HfO2/Si(001) stack, O vacancy (charge +2; 6.6 Å into the amorphous HfO2 from the interface; nearest its centre are O at 1.9 Å, Hf at 2.1 Å and Hf at 2.4 Å) in a stack
functional: PBEsol on HSE06 geometries
remark: atoms' shifts narrowly missed their lab check; one small model of the interface
defect-induced O 1s BE shift without final-state effects (one atom 2.9 Å from the defect center, lower signed value of the 2 site types there): 0.28 eV
defect-induced initial-state O 1s binding-energy shift for one atom 2.9 Å from the defect center (higher-valued of 2 site types at that distance): 0.37 eV
defect-induced initial-state Hf 4f CLS of a single atom at 2.9 Å from the centre of the defect: 0.40 eV
defect-induced O 1s BE shift without final-state effects (one atom 3.1 Å from the defect center, lower signed value of the 2 site types there): 0.20 eV
defect-induced initial-state O 1s binding-energy shift for one atom 3.1 Å from the defect center (higher-valued of 2 site types at that distance): 0.63 eV
defect-induced O 1s BE shift without final-state effects (one atom 3.2 Å from the defect center, lower signed value of the 2 site types there): 0.20 eV

Ge4SeS3 (space group P-1), Cl on S's site, an ordered alloy, on the 2i site with 3 Ge neighbours at a mean 2.44 Å
functional: DD-RSH-CAM
dNN(Cl–Ge) at q = +1: 2.53 Å
Cl dopant offset from the lattice site at q = +1: 0.10 Å
dNN(Cl–Ge) at q = -1: 2.43 Å
Cl dopant offset from the lattice site at q = -1: 0.46 Å

the aqueous cleavage of the Si-Cl bond of Si(SiH3)3-Cl (a cluster model of silicon after a halogen's etch) by HF2⁻, 3 further explicit waters, etchant at 1 mol/L, associative path
functional: ωB97M-V/C-PCM//B3LYP-D4
remark: this method missed its lab check; the change with temperature is unreliable
log10 of the Eyring rate constant per bond (s⁻¹) at 80 °C and 1 M etchant: 7.9

amorphous indium-zinc oxide (1:5 In:Zn), O atom (bonded to 4 Zn; 3.54 Å from the defect) at an O vacancy holding one H (charge +1; as H on metal; the missing O was bonded to 4 Zn; nearest metals Zn at 1.9 Å, Zn at 1.9 Å, Zn at 2.1 Å, Zn at 2.6 Å and Zn at 3.2 Å)
functional: HSE06 on r²SCAN geometries
remark: such values missed their lab check; a learned potential made the glass
C_Q(¹⁷O): -3.43 MHz

Al(CH3)2Cl* → Al(CH3)Cl* + CH3* step on Al-terminated RuAl(100) already holding 11.2 CO* per nm², A = 1.07 nm²
functional: harmonic transition-state theory on RPBE//rev-vdW-DF2
remark: the layer rearranges into a higher form than its reference, and a lower one may exist; the barrier may be far too high, as the top wasn't joined to the reactant; no saddle, as the path falls straight to the products; may be too fast, as any rise to the separated fragments isn't counted
log10 of the reactive sticking probability at 300 °C, assuming no blocking by the layer: -62.7

OH-terminated 4H-SiC(0001) (one OH per surface Si atom), band of the torsion of CH3 bonded to Si (mixed with the skeletal bend at Si bonded to three C and O; 2 modes per cell) at the reacting site after the step O-H* + SiMe3(NMe2) → O-SiMe3* + HNMe2, simulation cell of 1.0 nm²
functional: r²SCAN+rVV10
remark: not checked against measurements; an idealized termination; the product may have lower forms; less sure, as it couples to atoms that were held
infrared band strength per cell for out-of-plane polarisation: 0.2 km/mol

F-terminated m-HfO2(-111) (18.3 F nm⁻²), reaction Hf(acac)3* + F* + Sn(acac)2(g) → Hf(acac)4* + SnF(acac)(g) at a top Hf atom (originally bonded to 6 F; already out on the surface, 6.3 Å from its lattice site), rebuilt surface geometry, in-plane cell area 1.31 nm²
functional: r²SCAN+rVV10
remark: not checked against measurements; a state may be metastable; crowded by its periodic images; the surface has many rebuilt forms, and lower ones may exist; the surface is metastable, as it has a lower form
ligand uptake energy (negative = exothermic): 0.47 eV

GaP, Sn substitutional on P, charge +1, spin 1, about C3v symmetry, nucleus: P with 4 Ga at 2.35 to 2.36 Å, 7.72 Å from the atom with the most spin, mean of 6 alike
functional: r²SCAN on HSE06 geometries
remark: the ground state is unsure
local spin population from Voronoi analysis: 0.024 electrons

CaF2 (space group Fm-3m), O on F's site, net spin 1 μB at charge 0 and 0 μB at charge -1
functional: DD-r²SCAN
(0/-1) charge transition level above the VBM: 6.87 eV
(0/-1) charge transition level below the CBM: 5.89 eV

W(110) (clean), band of the W-O stretch of O bonded to Mo and three W (mixed with the Mo-O stretch of O bonded to Mo and three W; the highest in wavenumber of 3 such; one mode per cell) at the reacting site after the step MoO2Cl* → MoO2* + Cl* (earlier: MoO2Cl2 dissociates at its bond to Cl), simulation cell of 1.1 nm²
functional: rev-vdW-DF2
remark: not checked against measurements; other bonds also changed, which the equation doesn't show; the product may have lower forms
infrared band strength per cell for out-of-plane polarisation: 1.2 km/mol

lone F atom on freestanding monolayer h-BN hosting a 21.8° tilt boundary of 5–7 rings with homonuclear B–B bonds, faces of the relaxed defect differ, and one is labelled the upper face
functional: HSE06-D3(BJ) on r²SCAN+rVV10 geometries
remark: barely checked against measurements
energy required to remove the atom from its most stable site to the free-atom state: 3.11 eV
deepest-site binding energy relative to ½ F2 (negative if favourable): -2.35 eV
ΔE_trap at the deepest site (relative to a pristine-sheet adatom, negative if trapped): -2.02 eV

α-cristobalite SiO2(101) with 4.9 single silanols per nm², band of the bend of OH bonded to Si (the 2nd highest in wavenumber of 6 such; one mode per cell) at the reacting site before the step Si-O-H* + HfCl4 → Si-O-HfCl3* + HCl (earlier: SiCl4 binds at O-H and loses Cl as HCl, then H2O replaces the grafted group's Cl with OH, releasing HCl (three times)), 1.6 nm² cell
functional: rev-vdW-DF2
remark: such values missed their lab check in r2SCAN+rVV10
harmonic wavenumber: 1075 cm^-1